DFT results

CdLi2S4Sn (space group I-42m, no. 121) | r2SCAN | me*: 0.27 m0
In3Mg2MnS8 (space group R-3m, no. 166), under 1.5 GPa | r2SCAN | a: 7.535 Å | cell length c: 18.20 Å | density: 3.923 g/cm3 | average nearest-neighbor distance: 2.470 Å | min. S–1NN distance: 2.417 Å | maximum first-shell S–neighbour separation r_max: 2.610 Å
CaIrMg2 (space group Cmcm, no. 63), biaxially strained by +0.5% in the (001) plane | PBEsol | mean atomic volume: 22 Å³ per atom
Mg2HgS2Te (space group Imm2) | vdW-DF | me*: 0.18 m0